| Compound | Symmetry | Functional | Density of states within about 0.2 eV of the Fermi energy [states/eV per atom] | ⟨vF⟩ [10⁵ m/s] |
|---|---|---|---|---|
| orthorhombic TaHfSi₂ | Pmmm, #47 | DFT-PBE | 0.500 | 5.873 |